Simulation summary

Compound, Symmetry, Case, Theory, Remark, Result
orthorhombic Ni2Si, Pnma, "site-exchange disorder, chemical long-range order 0.74 on a scale from 0 for random to 1 for ordered, stationary atoms, mean over directions", PBEsol + Kubo-Greenwood, "not checked against measurements; a cell changed shape, which a film might not allow", residual resistivity 81.7 μΩ cm
amorphous phase of Rh80O20, -, "quenched from the liquid, stationary atoms", r²SCAN + Kubo-Greenwood on PBEsol geometries, this method missed its lab check on glasses; a learned potential made the glass, residual resistivity 98.5 μΩ cm
tetragonal WSi2, I4/mmm, "P randomly substituted for Si, mean over directions with stationary atoms, defect-to-lattice-site ratio 3.2:100, or 5% of the silicon positions", r²SCAN + Kubo-Greenwood on PBEsol geometries, "not checked against measurements; the extrapolation to zero broadening is over 20% unsure; the cells have too few levels near the Fermi level for a sure extrapolation; the host has few or slow carriers, so it may be off severalfold", residual resistivity 10.1 μΩ cm; residual resistivity per defect concentration 3.2 μΩ cm per % of sites
amorphous phase of RuAl, -, "quenched from the liquid, stationary atoms", PBEsol + Kubo-Greenwood, the same calculation in r2SCAN missed its lab check on glasses; one sample is partly crystalline; a learned potential made the glass, residual resistivity 199 μΩ cm
amorphous phase of CoAl, -, "melt-quenched, begun with parallel moments, atoms at rest, two spin channels in parallel", r²SCAN + Kubo-Greenwood on PBEsol geometries, the same calculation in PBEsol missed its lab check on glasses; spin mixing could raise it; this functional tends to overestimate metals' moments; a learned potential made the glass, residual resistivity 191 μΩ cm
tetragonal Pt2Si, I4/mmm, "Si randomly substituted for Pt, mean over directions with stationary atoms, defect-to-lattice-site ratio 6.1:100, or 9% of the platinum positions", r²SCAN + Kubo-Greenwood on PBEsol geometries, "not checked against measurements; over 15% unsure, as the sampled cells differ; spin-orbit coupling, which is left out, would probably raise it; even the perfect host changes shape in PBEsol, so it may not keep this structure; many defects may have changed form on relaxing; a cell changed shape, which a film might not allow", residual resistivity 70.3 μΩ cm; residual resistivity per defect concentration 12 μΩ cm per % of sites
cubic W, Im-3m, "Si randomly substituted for W, N_defects/N_sites = 3.0/100, static ions, directional average", LDA + Kubo-Greenwood on PBEsol geometries, "not checked against measurements; spin-orbit coupling, which is left out, would probably raise it", residual resistivity 21.7 μΩ cm; residual resistivity per defect concentration 7.2 μΩ cm per % of sites
tetragonal TiAl, P4/mmm, "Ti randomly substituted for Al, mean over directions with stationary atoms, defect-to-lattice-site ratio 5.9:100, or 12% of the aluminum positions", PBEsol + Kubo-Greenwood, not checked against measurements, residual resistivity 87.2 μΩ cm; residual resistivity per defect concentration 15 μΩ cm per % of sites
tetragonal Os2Al3, I4/mmm, "vacancies created by randomly removing Os atoms, mean over directions with stationary atoms, defect-to-lattice-site ratio 6.0:100, or 15% of the osmium positions", r²SCAN + Kubo-Greenwood on PBEsol geometries, "not checked against measurements; spin-orbit coupling, which is left out, would probably raise it", residual resistivity 158 μΩ cm; residual resistivity per defect concentration 26 μΩ cm per % of sites
orthorhombic NiSi, Pnma, "C randomly substituted for Si, mean over directions with stationary atoms, defect-to-lattice-site ratio 12.0:100, or 24% of the silicon positions", PBEsol + Kubo-Greenwood, not checked against measurements; many defects may have changed form on relaxing; not fully relaxed, residual resistivity 114 μΩ cm; residual resistivity per defect concentration 9.5 μΩ cm per % of sites
trigonal Pt2Al3, P-3m1, "site-exchange disorder, chemical long-range order 0.75 on a scale from 0 for random to 1 for ordered, stationary atoms, mean over directions", r²SCAN + Kubo-Greenwood on PBEsol geometries, "not checked against measurements; spin-orbit coupling, which is left out, would probably raise it", residual resistivity 117 μΩ cm
cubic Ir, Fm-3m, "randomly located hydrogen interstitial defects (H_i), N_defects/N_sites = 12.0/100, static ions, directional average", LDA + Kubo-Greenwood on PBEsol geometries, "not checked against measurements; spin-orbit coupling, which is left out, would probably raise it", residual resistivity 2.6 μΩ cm; residual resistivity per defect concentration 0.22 μΩ cm per % of sites
cubic HfN, Fm-3m, "C randomly substituted for N, mean over directions with stationary atoms, defect-to-lattice-site ratio 5.8:100, or 12% of the nitrogen positions", LDA + Kubo-Greenwood on PBEsol geometries, not checked against measurements, residual resistivity 3.3 μΩ cm; residual resistivity per defect concentration 0.57 μΩ cm per % of sites
TaC, Fm-3m, "randomly placed C vacancies, 5.8 per 100 lattice sites, or 12% of the C sites, atoms at rest, averaged over directions", PBEsol + Kubo-Greenwood, not checked against measurements, residual resistivity 80.4 μΩ cm; residual resistivity per defect concentration 14 μΩ cm per % of sites
tetragonal Ta2Si, I4/mcm, "site-exchange disorder, chemical long-range order 0.74 on a scale from 0 for random to 1 for ordered, stationary atoms, mean over directions", LDA + Kubo-Greenwood on PBEsol geometries, "not checked against measurements; spin-orbit coupling, which is left out, would probably raise it", residual resistivity 148 μΩ cm
cubic Al2Lu, Fd-3m, "site-exchange disorder, chemical long-range order 0.76 on a scale from 0 for random to 1 for ordered, stationary atoms, mean over directions", LDA + Kubo-Greenwood on PBEsol geometries, not checked against measurements, residual resistivity 117 μΩ cm